RPBE gives the Pd2B(1 1 0) surface (Pnnm, No. 58) a N adsorption energy (RPBE) of 0.84 eV. the study of doping limits (r²SCAN, against HSE06's band edges) predicts that K4Hf5O12 (P-3m1, No. 164) has an n-type doping limit below the conduction band minimum of 0.01 eV and a p-type doping limit above the VBM of 0.47 eV. derived from HSE06, and from the study of self-trapping (r²SCAN, with the carrier's self-interaction removed), with any spin-orbit correction predicts that monoclinic Y2MoO6 has a calculated bandgap with any SOC correction, minus the depth of the electron polaron level of 1.97 eV. r2SCAN meta-GGA predicts that the Hf2OsRh(1 1 1) surface (Fm-3m, No. 225) has a work function of 3.70 eV.